Computed values

free-standing Hf0.5Zr0.5O2 slab (parent phase: polar orthorhombic Pca21, orientation: (001), cation layers: 6), polar axis c, Hf and Zr in alternate planes, 1×2 cell, with 2 × (OH⁻ added on the positive face and H⁺ added on the negative face), doped with 1 Si for Hf per 53 Å² cell, dopants in the outermost cation layer at the polarization's negative face by one-shot HSE06 on r2SCAN+rVV10 orbitals and geometries (remark: not checked against measurements; includes a lasting rearrangement of the host) → Si incorporation energy with uptake of α-cristobalite SiO2 and release of monoclinic HfO2 -0.755 eV per Si
free-standing (-111) slab of monoclinic (P21/c) ZrO2 with 6 cation layers, bare, doped with 1 Si for Zr per 44 Å² cell, dopants in the second cation layer by r2SCAN+rVV10 (remark: not checked against measurements) → Si incorporation energy with uptake of α-cristobalite SiO2 and release of monoclinic ZrO2 2.020 eV per Si, vacuum-level step change ΔΔE_vac (doped minus undoped, dopant side minus opposite side) -0.14 eV
a free-standing (101) film of 6 cation layers cut from tetragonal (P42/nmc) HfO2, indexed on a 3.6 × 3.6 × 5.2 Å cell, 1×2 cell, bare, doped with 1 Si for Hf per 89 Å² cell, dopants in the middle layers by LDA on r2SCAN+rVV10 geometries (remark: not checked against measurements) → Si incorporation energy with uptake of α-cristobalite SiO2 and release of monoclinic HfO2 0.848 eV per Si, absolute value of the change in the vacuum potential jump on dopant incorporation 0.00 eV